compound  space group  system  method  remark  result  expt.
CdHgTe2  I-42d  -  r2SCAN+D3(BJ)-ATM  -  volume 35 Å³ per atom  -
La₂PtPdP₂  P-6m2, No. 187  -  SCAN  -  density of states within about 0.4 eV of the Fermi level 0.310 states/eV per atom  -
V₄CrW  P2/m, No. 10  -  DFT (r2SCAN)  -  bulk modulus 225 GPa  -
Zr₃NbC₂N₂  R-3m, No. 166  (11-20) surface, slab thickness = 4.8 Å  vdW-DF  -  work function 2.9 eV  -
ZrIrAs  P-6m2  -  rMS-RPBEl  doubtful: it includes the strain energy of another functional's geometry  formation energy -0.9 eV per atom  -
Ta₅W  P4/mmm, No. 123  -  PET-OMat-S (machine-learned potential)  -  volume 18 Å³ per atom  -
tetragonal calcium titanate  -  -  GW (G0W0@r2SCAN)  -  calculated band gap 4.0 eV  CaTiO3 (Pnma): band gap 3.49 eV
CaPS₃  -  neutral vacancy on the Ca sublattice in a sheet, calculated in a cell of 40 atoms  r2SCAN+D3(BJ)-ATM  doubtful  ionization energy 7.0 eV  -
ScGa₁₁Ge₆O₃₀  P1, No. 1  -  r2SCAN+rVV10  -  electron effective mass 0.30 electron masses  -
Nb₂CN  P3m1, No. 156  (11-20) surface, slab thickness = 7.7 Å  hybrid DFT (HSE06)  -  calculated band gap 0.0 eV  -
CsHg₂GaTe₄  I222, No. 23  P-for-Te substitution, 1 out of 16  DFT (r2SCAN)  -  lattice constant a 7.163 Å; lattice constant b 9.083 Å; lattice constant c 9.774 Å; mean distance from the doped site to its 2 nearest neighbours 2.390 Å; change in volume per atom -0.931 %  -
Ti8N4O  P-4m2  C substituting for N (site 2 of 3), 1 in 8  DFT (r2SCAN)  -  substitution energy 1.7 eV  -
InSb₃SeSTe₄  Pm, No. 6  -  r2SCAN+D3(BJ)  -  volume 30 Å³ per atom  -
RuTlOCl₄  -  Se-for-Cl substitution in a sheet, 1 out of 16  DFT (PBEsol)  -  substitution energy 1.2 eV  -
TiRh₃  Pm-3m, No. 221  Pd-for-Rh substitution, 1 out of 24  DFT (r2SCAN)  -  lattice constant a 3.823 Å; mean distance from the doped site to its 12 nearest neighbours 2.720 Å; change in volume per atom 0.205 %  -
Sr4SnPbS6  C2  -  SCAN+rVV10  -  volume 27 Å³ per atom  -